Computed values

According to r2SCAN, Sc₂Zr₂CoNiZn₂ (I4mm) (at 4 GPa) has a volume of 16 Å3/atom.